{"formula": "CsCl-type YbMg", "xc": "DFT (r2SCAN)", "occupation n_5d per Yb atom": 2.2, "ytterbium 5d band centre (filled states only, Fermi level at zero) [eV]": -1.49, "occupation n_4f per Yb atom": 13.8, "ytterbium 4f band centre (filled states only, Fermi level at zero) [eV]": -0.36}